Simulation summary

| Compound | Symmetry | Case | Method | Result |
|---|---|---|---|---|
| Nb2CoPd5 | #115 | double counting: fixed, bands: r2scan, kelvin: 600 | r2SCAN+DMFT at 600 K with a fixed double counting | magnetic ions' share of the states at the poorer edge of the gap by DMFT, taken as 0 if there is no gap or a wide band sets it 0.00 % |
| CaLa2IrO6 | #11 | - | r2SCAN+rVV10 | density 6.94 g/cm³; energy above competing phases 38 meV/atom; cohesive energy 6.35 eV/atom; states at Fermi level 0.12 per eV per atom |